Calculated properties

formula & space group & system & theory & remark & result \\
\hline
gas-phase reaction GaMe(NMe2)2 → GaMe(NMe2) + NMe2 & - & - & PBE0-D3(BJ) & - & initial-state Ga-N bond length for the ligand that is lost 1.822 Å; total Wiberg-Mayer bond order to the dissociating ligand 0.95; relaxed bond force constant k$_{relaxed}$ for the bond that dissociates 351 N/m; atoms-in-molecules (AIM) charge on the leaving ligand in the reactant -0.56 e; unrelaxed electronic dissociation energy 315 kJ mol⁻¹ \\
polar orthorhombic Hf$_{0.5}$Zr$_{0.5}$O$_{2}$ (space group 29) with a cation-site Si fraction of 6.25% & - & unstressed, one Hf$_{15}$Zr$_{15}$Si$_{2}$O$_{64}$ special quasi-random structure, single-domain, long axis labelled 1, positive 3 along the polarization relative to the fluorite parent phase & LDA & not checked against measurements & piezoelectric stress constant e33 -1.65 C/m²; piezoelectric stress constant e31 -1.48 C/m²; piezoelectric stress constant e32 -1.50 C/m²; piezoelectric stress constant e15 -0.16 C/m²; piezoelectric stress constant e24 1.12 C/m² \\
amorphous oxide with a metal composition of In:Ga:Zn = 2:3:1 & - & Ga atom (bonded to 4 O; 3.32 Å from the defect) at interstitial H (charge +1; as a hydroxyl; nearest metals In at 2.7 Å, In at 2.8 Å, In at 2.9 Å, In at 2.9 Å and In at 3.0 Å) & LAK on r²SCAN geometries & such values missed their lab check; a learned potential made the glass & C_Q (e²qQ/h) of ⁷¹Ga 11.8 MHz \\
rhombohedral LaNi$_{2}$Si & R$\bar{3}$m & (0001) single crystal, transport along [11$\bar{2}$0], fully diffuse surface scattering (p = 0) & r²SCAN + a Boltzmann size-effect model & not checked against measurements; its bulk resistivity comes from a calculation that missed its lab check & resistivity of a 5 nm wide square wire at 295 K 28.0 uOhm cm; resistivity of a 10 nm wide square wire at 295 K 19.9 uOhm cm; resistivity of a 20 nm wide square wire at 295 K 15.8 uOhm cm \\
Ta(NH$_{2}$)(HI)I* → Ta(NH$_{2}$)I* + HI* on TaN(10$\bar{1}$1) (ε phase, N-term.) & - & - & harmonic transition-state theory on optB88-vdW//rev-vdW-DF2 & the same calculation in rev-vdW-DF2 missed its lab check on barriers; only an estimate, as no saddle converged & log10 of the forward rate constant in s⁻¹ at 200 °C 9.9; log10 of the forward rate constant in s⁻¹ at 300 °C 10.4; log10 of the forward rate constant in s⁻¹ at 400 °C 10.7; log10 of the reverse rate coefficient in s⁻¹ per surface site at 300 °C, for unit coverages of the reacting species 6.8 \\
third transition state in the aqueous cleavage of the Ge-O bond of Ge(OH)3-OSi(OH)3 (a cluster model of SiGe's oxide) by HCl & - & 3 further explicit waters, etchant at 1 mol/L, its parts already together, associative path; at this point: Ge-O breaks & B3LYP-D4/C-PCM & - & Ge–O(leaving group) distance 2.486 Å; imag. freq. (abs. value) 70 cm^-1 \\
Al & Fm-3m & O migration by the interstitial mechanism, under 1 bar of O2, as if the solution stayed dilute and no compound formed & RPBE + harmonic transition-state theory on rescaled r²SCAN geometries and vibrations & the same calculation in r2SCAN missed its lab check on diffusivities; beyond the dilute limit, so only a formal value & log10 permeability in atoms/(m·s) at 100 °C 43.8; log10 permeability in atoms/(m·s) at 400 °C 32.5; log10 permeability in atoms/(m·s) at 800 °C 27.3 \\
monoclinic O$_{2}$Zr & - & Ge-on-Zr substitution, lowest-energy configuration for each charge state & HSE06 & the supercell may bias an open shell's anisotropy; not checked against measurements & hydrostatic strain-induced shift in formation energy for charge state q = +1 at ΔV/V = -1.5%, with E$_{F}$ at the valence band maximum -79 meV; hydrostatic strain-induced shift in formation energy for charge state q = +1 at ΔV/V = +1.5%, with E$_{F}$ at the valence band maximum 47 meV; E$_{form}$(ε$_{biax}$ = -2%) − E$_{form}$(ε$_{biax}$ = 0), (001) plane, q = +1, E$_{F}$ = E$_{V}$ -472 meV; E$_{form}$(ε$_{biax}$ = +2%) − E$_{form}$(ε$_{biax}$ = 0), (001) plane, q = +1, E$_{F}$ = E$_{V}$ 246 meV; ΔE^f (q = +1, E$_{F}$ = E$_{v}$, σ ∥ [100], ε = -1%) -73 meV; ΔE^f (q = +1, E$_{F}$ = E$_{v}$, σ ∥ [100], ε = +1%) 67 meV \\
Cu & Fm-3m & F-F pair (F on Cu's site), 108-site supercell, 2.45 Å apart, on lattice sites 2.53 Å apart, sharing no host neighbours & r²SCAN & - & change in relaxation volume upon pair formation -0.1 Å^3; max. displacement of a matrix atom 0.15 Å; q$_{Bader}$(F) -0.74 e; shorter of the 2 distinct F–Cu nearest-neighbour distances 2.08 Å; d$_{min}$(F–Cu), higher of 2 distinct values 2.25 Å; smallest of the 2 distinct F off-site displacements 0.64 Å \\
anatase polymorph of TiO$_{2}$ with 2 Sc and 1 W incorporated substitutionally at Ti sites for every 16 formula units & - & lowest-energy configuration found, relaxed to zero stress, space group P$\bar{4}$m2, parent anatase axes with a ≤ b & LDA & not checked against measurements; functionals give different space groups; includes local shifts around the defects & polarization estimated from nominal ionic charges 0.0 μC/cm² \\
an O vacancy with added F near the interface of amorphous HfO2 on amorphous InGaZn4O7 & - & 2.7 Å into the amorphous InGaZn4O7 from interface 1 & r²SCAN & one site in one model; includes a wider rearrangement of the stack; a lower structure may be missing; not checked against measurements & defect passivation energy, F$_{2}$ molecule reference, mid-gap Fermi level of amorphous InGaZn$_{4}$O$_{7}$ (negative = energy released) -3.06 eV; passivation reaction energy with HF as source and 1/2 H$_{2}$ as by-product, E$_{F}$ at mid-gap of amorphous InGaZn$_{4}$O$_{7}$ (negative if exothermic) -0.25 eV \\
pristine W(110) & - & reaction SiH3(NiPr2) → SiH2(NiPr2)* + H* (SiH3(NiPr2) = (diisopropylamino)silane) at a full inhibitor layer of (dimethylamino)trimethylsilane (bound by SiMe3(NMe2) → SiC5H14N* + ½ H2; 2.0 per nm²), 1.48 nm² periodic slab model & r²SCAN+rVV10 & an unconfirmed saddle; the inhibitors move aside, over an unknown barrier & partial charge of the reacting Si atom at the transition state from Bader analysis 1.44 e; partial charge of the reacting H atom at the transition state from Bader analysis -0.46 e \\
amorphous In-Ga-Zn oxide (In:Ga:Zn = 4:2:3) & - & Zn atom (bonded to 4 O; 2.37 Å from the defect) at interstitial H (charge +1; as a hydroxyl; nearest metals Zn at 2.4 Å, In at 2.4 Å, In at 2.7 Å, In at 2.8 Å and In at 3.0 Å) & r²SCAN & not checked against measurements; a learned potential made the glass; without the cell's charged background, about 0.2 eV higher per unit of positive charge; with the core hole its sign may differ & initial-state Zn 1s core-level binding energy shift relative to the Zn average in the defect-free film 0.14 eV; Zn 1s binding energy shift without final-state effects, relative to the same atom in the absence of the defect 0.15 eV \\
5-layer stack of GaSe in AbbA CaaC AbbA CaaC AbbA stacking & - & stacking notation starts at the bottom, capitals mark anions & HSE06 on r²SCAN+rVV10 geometries & not checked against measurements & electrostatic potential offset of layer 2 relative to layer 1 (averaged over each layer's atoms, layers labelled from the bottom) 24.7 mV; electrostatic potential offset of layer 3 relative to layer 2 (averaged over each layer's atoms, layers labelled from the bottom) -15.8 mV; electrostatic potential offset of layer 4 relative to layer 3 (averaged over each layer's atoms, layers labelled from the bottom) 15.8 mV; electrostatic potential offset of layer 5 relative to layer 4 (averaged over each layer's atoms, layers labelled from the bottom) -24.7 mV \\
alpha-N$_{4}$Si$_{3}$ & - & Hf-on-Si substitution, 6c Wyckoff site, 4 N neighbors, mean distance 1.74 Å & DD-RSH-CAM & spin-orbit coupling matters here, and is left out; less sure for a partly filled d or f shell; a charge may not be stable; the carriers may be the host's own & trap level E$_{t}$ − E$_{v}$ (-1/-2) 6.23 eV; trap depth E$_{c}$ − E$_{t}$ (-1/-2) 1.02 eV; trap level E$_{t}$ − E$_{v}$ (-2/-3) 6.32 eV; trap depth E$_{c}$ − E$_{t}$ (-2/-3) 0.93 eV; trap level E$_{t}$ − E$_{v}$ (-3/-4) 6.46 eV; trap depth E$_{c}$ − E$_{t}$ (-3/-4) 0.79 eV \\
bare Mo(110) surface & - & surface Mo atom (bonded to 10 Mo, and to As of the adsorbate; 0.1 Å above the adsorbate-free surface's top heavy atom) beside intact adsorbed AsH3, adsorbate coverage of 0.89 per nm² & RPBE ΔSCF on r²SCAN+rVV10 geometries & its lab check passed, but had no case like this; at best metastable, as a reacted form is lower & Mo 3d5/2 binding energy (referenced to the Fermi level, calibrated to one measured line) 227.60 eV; Mo 3d5/2 BE shift from the substrate signal -0.30 eV \\
GaF$_{3}$(01$\bar{1}$2), fivefold site & - & ligand transfer F* + Hacac → acac* + HF, which hands acac to a top Ga atom (originally bonded to 5 F), in-plane supercell area: 2.01 nm2 & r²SCAN+rVV10 & - & zero-point energy correction to the pre-reaction adsorption energy 0.04 eV; change in zero-point energy from the separated reactants to the separated products -0.09 eV \\
Mg-doped wurtzite ZnO with Mg on 66.7% of cation sites & - & uniform switching path through layered-hexagonal, (0001) film, ε$_{biax}$ = 0%, one quasirandom Mg$_{32}$Zn$_{16}$O$_{48}$ cell & GGA-PBEsol & not checked against measurements & activation barrier for ferroelectric switching 136.1 meV per formula unit; ΔE between final and initial polarization states, E$_{final}$ − E$_{initial}$, with dopants kept on their original sites -0.3 meV per formula unit \\
a free-standing (001) film of 6 cation layers cut from brookite (Pbca) TiO2 & - & indexed on a 9.2 × 5.4 × 5.1 Å cell, with 1 NH3 taken up on each face per 50 Å² cell & r²SCAN+rVV10 & not checked against measurements; these methods wrongly put other TiO2 phases below rutile & 0 K formation energy E$_{f}$ relative to bulk rutile (P42/mnm) and NH$_{3}$(g) 241.5 meV per cation; energy of the bulk counterpart above bulk rutile (P42/mnm) -15.8 meV per cation \\
an O vacancy near the interface of SiO2 on 4H-SiC(11-20) & - & 2.2 Å into the amorphous SiO2 from interface 2, at a site bonded to 2 Si, Fermi level at the VBM of 4H-SiC, against O2 molecules & r²SCAN & one site in one model; not checked against measurements & E^f (q = 0) 5.84 eV \\
amorphous oxide with a metal composition of In:Ga:Zn = 5:1:3 & - & O atom (bonded to 3 In and 1 Zn; 2.64 Å from the defect) (the lower in coupling of 2 such) at an O vacancy holding one H (charge +1; as H on metal; the missing O was bonded to 3 In and 1 Ga; nearest metals Ga at 1.8 Å, In at 2.2 Å, In at 2.3 Å, In at 2.3 Å and In at 3.4 Å) & LAK on r²SCAN geometries & such values missed their lab check; a learned potential made the glass & electric quadrupole coupling constant C_Q of the O-17 nucleus -2.90 MHz \\
Ce-doped β-Ga$_{2}$O$_{3}$ (C2/m, 8.33% of Ga sites substituted, 3.2×10²¹ cm⁻³) & - & charge-neutral periodic doping, site bonded to 6 oxygen atoms, cell fixed to the undoped r2SCAN lattice, no spin-orbit interaction & r²SCAN & the same calculation in HSE06 missed its lab check; dopant states pin the Fermi level, so the carrier count is an estimate & Burstein–Moss shift of the undoped host at the same electron concentration in the rigid-band approximation 0.635 eV; optical effective mass of the undoped host in the rigid-band approximation at the same electron concentration 0.355 m_0; unscreened intraband plasma energy ħω_p of the dopant-free host with the Fermi level rigidly shifted to the same electron density 1.22 eV \\
thermal ALD of CoSi2 on Si-terminated CoSi2(111) from Co(iPr-amd)2, then Si2Cl6, then H2 & - & doses: 10 Pa for 2 s then 100 Pa for 10 s then 100 Pa for 10 s, with 5 s purges, iPr-amd: N,N'-diisopropylacetamidinate & a mean-field microkinetic model on RPBE//rev-vdW-DF2 (worse than guessing on published processes) & this model missed its lab check; growth from the precursor alone may be false; the precursor already loosens a ligand as it lands; the model has no sink for the precursor's carbon, so any that stays limits growth; the precursor may be bound too weakly, as this method favours another spin; saturation is unsure, as dense layers rebuild the surface; no growth of CoSi2; that may be false, as this functional puts deposition too far uphill & net Co GPC at 400 °C 0.00 atoms/nm²; net Si GPC at 400 °C 0.00 atoms/nm² \\
heavily B-doped Si$_{3}$Ge (P-4m2) with 2.08% substitution on the Si sublattice (7.5×10²⁰ cm⁻³) & - & ordered alloy, periodic array of neutral dopants, site beside 4 Si, at the undoped r2SCAN lattice, site symmetry -42m, no spin-orbit coupling & HSE06 on r²SCAN geometries & this method missed its lab check; another form is close in energy, and other methods may prefer it & optical effective mass m*$_{opt}$ (undoped host, rigid bands, same hole concentration) 0.348 m_0; ħω_p (unscreened, undoped host in the RBA, equal hole density) 1.73 eV \\
amorphous SiO2 with 4.1 OH per nm² & - & reaction O-H* + InMe3 → O-InMe2* + CH4 (InMe3 = trimethylindium), 1.45 nm² cell, gas at 10 Pa & transition-state theory on r²SCAN+rVV10 & this method missed its lab check on sticking probabilities; one patch of a glass that a learned potential made; the slab has a lower form & Arrhenius activation energy of the reaction from the adsorbed state at 250 °C 0.11 eV; log10 of the prefactor of the reaction from the adsorbed state in s⁻¹ at 250 °C 12.7; decadic logarithm of the rate coefficient in s⁻¹ for reaction out of the adsorbed state at 250 °C 11.6; log10(k_−1/s⁻¹) for the reverse step at 250 °C -2.7; lg of the reactive collision probability at the surface at 250 °C -0.1 \\
cleavage of adsorbed CHCHCHCHCH into adsorbed CHCHCCHCH and one H adatom on the Si-terminated (021) face of TiSi$_{2}$ in the C49 structure (lattice constants ordered a < c < b) & - & - & optB88-vdW//rev-vdW-DF2 & the same calculation in rev-vdW-DF2 missed its lab check; the barrier may be too low, as DFT didn't follow the whole path & intrinsic activation energy of the surface step, from the adsorbed reactant 0.30 eV \\
heavily As-doped Si$_{3}$Ge (P-4m2) with 1.56% substitution on the Ge sublattice (1.9×10²⁰ cm⁻³) & - & ordered alloy phase, periodic dopants in the neutral charge state, undoped r2SCAN lattice vectors, spin-orbit effects omitted & TASK on r²SCAN geometries & not checked against measurements & ratio of free-electron concentration to dopant concentration 1 \\
the gas-phase dissociative electron attachment e⁻ + SbEt3 → SbEt2⁻ + C2H5 & - & - & B2GP-PLYP-D3(BJ)//ωB97X-D3(BJ) & not checked against measurements & thermochemical threshold at 0 K 1.39 eV \\
the gas-phase dissociative ionization e⁻ + SiH(OMe) → Si(OMe)⁺ + H + 2 e⁻ & - & - & B2GP-PLYP-D3(BJ)//ωB97X-D3(BJ) & not checked against measurements & thermochemical threshold at 0 K 9.23 eV \\
Ti substituting for one Ir atom at a depth of 0.6 Å in Si-terminated IrSi(011) & - & b < a < c setting & r²SCAN+rVV10 on rescaled rev-vdW-DF2 geometries & the same calculation in rev-vdW-DF2 missed its lab check on pure metals & Ti-for-Ir substitution energy vs. solid titanium and iridium 0.22 eV; segregation energy E$_{seg}$ with respect to the same type of site at a depth of 3.5 Å (negative if this site is favoured) 0.31 eV \\
cubic Ta & Im$\bar{3}$m & C atoms randomly occupying interstitial sites, defect-to-lattice-site ratio 6.0:100 & GGA-PBEsol & - & root-mean-square displacement of atoms from their ideal lattice positions 0.18 Å; largest principal strain against the perfect crystal at equal volume (in any cell, uncertain by up to 2 points) 0.9 %; average number of tantalum atoms coordinating an interstitial 6 \\
F on O's site in amorphous In-Ga-Zn oxide (In:Ga:Zn = 5:1:6) & - & at an O site originally bonded to Ga at 1.82 Å, In at 2.15 Å, In at 2.16 Å & HSE06 (relaxed in HSE06) & a learned potential made the glass; not checked against measurements; one site in one model; may include the glass's own relaxation & trap depth E$_{c}$ − E$_{t}$ (+1/-1) -1.37 eV \\